Compound  Space group  System  Functional  Remark  Result
tetragonal PbTiO3  P4mm  Zr on Pb's site  HSE  less sure for a partly filled d or f shell; the host's gap is unsure  (2+/+) thermodynamic transition level below the conduction band edge 0.39 eV
GaF$_3$(01$\bar{1}$2) (6-fold coordinated site)  -  reaction Ga* + 3 F* + H(Me2amd)(g) → Ga vacancy + GaF2(Me2amd)(g) + HF(g) (Me2amd = N,N'-dimethylacetamidinate) at a top Ga atom (originally bonded to 6 F), 2.01 nm² slab cell  ωB97M-V//r2SCAN+rVV10  r2SCAN+rVV10 missed its lab check on which materials etch  overall reaction energy per atom removed 3.66 eV
NbAl3  I4/mmm  Cd on Nb's site, rich limits set by the pure elements or spontaneous vacancies, ignoring other compounds  optB86b-vdW on r2SCAN geometries  not checked against measurements  heat of solution of bulk cadmium at the Nb-rich limit 3.34 eV; heat of solution of bulk cadmium at the Al-rich limit 1.66 eV
AsIn$_4$P$_3$  P$\bar{4}$3m  Mn$_{\mathrm{i}}$ center, atomically ordered alloy  HSE  this charge state isn't settled  distance between Mn and its nearest neighbor P in the +2 charge state 2.51 angstrom